According to GGA-PBEsol, monolayer NbOFCl in the NbOI2 structure, F on the upper side and Cl on the lower side (relaxed from a polar start) (remark: not checked against measurements; another form is lower than the polar one) has a metal-oxygen chain-axis lattice constant of 3.841 Å, a periodicity along the halogen-bridged axis of 6.311 Å, a geometric thickness (between the outermost planes of atomic centers) of 3.48 Å, a M–M bond alternation across the halogen bridges, long minus short of 0.673 Å, a 2D electric polarization in the plane of the sheet of 118 pC/m and a V(top vacuum) − V(bottom vacuum) of -0.995 V.